Rb3TaTeSe3 in No. 160; r2SCAN+rVV10; minimum tantalum–selenium bond distance d_min: 2.39 Å; minimum tantalum–tellurium bond distance d_min: 2.67 Å; minimum rubidium–selenium bond distance d_min: 3.44 Å
Cr3Al in No. 71; r²SCAN; shortest Cr–Cr bond length: 2.52 Å; minimum chromium–aluminum bond distance d_min: 2.59 Å
Na2Ti2Bi2O in No. 139; r²SCAN; minimum titanium–oxygen bond distance d_min: 2.10 Å; minimum titanium–bismuth bond distance d_min: 2.96 Å; minimum sodium–oxygen bond distance d_min: 3.07 Å
YAgIn2 in P4/mmm; r²SCAN; minimum silver–indium bond distance d_min: 3.20 Å; minimum yttrium–indium bond distance d_min: 3.20 Å
Y4Sc3Pd2 in No. 12; r²SCAN; minimum scandium–palladium bond distance d_min: 2.74 Å; minimum yttrium–palladium bond distance d_min: 2.88 Å; minimum yttrium–scandium bond distance d_min: 3.45 Å
Ce2Te4O11 in No. 15; r2SCAN+U; minimum tellurium–oxygen bond distance d_min: 1.84 Å; minimum cerium–oxygen bond distance d_min: 2.38 Å
MgHF in No. 31; r²SCAN; minimum magnesium–hydrogen bond distance d_min: 1.94 Å; minimum magnesium–fluorine bond distance d_min: 1.98 Å
Sr3Pt3Ga in C2/m; r²SCAN; minimum platinum–gallium bond distance d_min: 2.54 Å; shortest Pt–Pt bond length: 2.74 Å; minimum strontium–platinum bond distance d_min: 3.11 Å